DFT results

## Ge-I, complex of a fluorine interstitial defect and sulfur on a lattice site (F$_{\mathrm{i}}$–S$_{\mathrm{Ge}}$), in its lowest form at each charge
HSE06 results
remark: it may have changed its form; a charge isn't stable at this strain
change in defect formation energy at +2% biaxial strain in the (001) plane, most favorable orientation, charge state -1, Fermi level at the VBM: -440 meV